PBEsol+DMFT predicts that WRuAl in P3112 (on the lattice of WCuAl) has a largest screened d-shell local moment in the paramagnetic phase of 0.107 μB, a maximum instantaneous local moment of a d shell of 1.505 μB and a quasi-particle mass in units of the bare band mass of 1.097.

PET-OMat-S (machine-learned potential) predicts that the zirconium gold phosphide Zr6AuP2 in P-62m (remark: without LO-TO splitting) has a highest optical phonon frequency at Γ of 279 cm-1.

MACE-MPA-0 (machine-learned potential) predicts that intermetallic Zn3IrAu2 in P4/mmm has a Voigt–Reuss–Hill shear modulus of 31.92 GPa, a Young's modulus (Voigt–Reuss–Hill average) of 88.89 GPa, an elastic stiffness constant C11 of 179.6 GPa, an elastic stiffness constant C12 of 112.0 GPa, an elastic stiffness constant C13 of 130.9 GPa and an elastic stiffness constant C33 of 139.1 GPa.

HSEsol+SOC predicts that intermetallic TiWNi2Zn2 in P-3m1 has a calculated band gap Eg of 0.00 eV.